First-principles data

## CaCu4Ga (P-6m2)
PBE, from the Fermi surface results
direction-averaged plasma frequency: 6.19 eV

## SnNb6Te (Pm-3, #200)
r²SCAN, from the Fermi surface results
direction-averaged plasma frequency: 2.27 eV

## LiCuTi2O3 (P4/mmm)
r²SCAN, from the Fermi surface results
direction-averaged plasma frequency: 4.31 eV

## Al6CuCoTe2 (P4mm, #99)
r²SCAN+rVV10, from the Fermi surface results
direction-averaged plasma frequency: 3.28 eV

## RuY3 (Pnma, #62)
r²SCAN, from the Fermi surface results
direction-averaged plasma frequency: 1.82 eV

## Ta2TiSe6 (P-31m, #162)
r²SCAN, from the Fermi surface results
direction-averaged plasma frequency: 3.87 eV

## Ga2Y2I (P6_3/mmc, #194)
r²SCAN+rVV10, from the Fermi surface results
direction-averaged plasma frequency: 3.02 eV

## Ni8Bi8SI2 (Pmmn)
r²SCAN+rVV10, from the Fermi surface results
direction-averaged plasma frequency: 2.04 eV